Calculated properties

Formula  System  Theory  Remark  Total spin population on the O atoms [electrons]  Total spin population on the Sc atoms [electrons]  Total spin population on the Ti atoms [electrons]
anatase TiO2  scandium substitutional on titanium, charge 0, spin 1/2, about C2v symmetry  r²SCAN on HSE06 geometries  a lower, rearranged state exists  1.06  -0.01  -0.06